Calculated properties

Q: What does EAM (force field) give for Cu1 Ni10 Pd1 in P-6m2?
A: The volume per atom is 11 Å³ per atom.

Q: What does rVV10 give for C4H6N6O3 in C2/c (+1.2% biaxial strain in the (001) plane) (remark: doubtful)?
A: The orientationally averaged effective hole mass (harmonic average) is 5.120 m_0.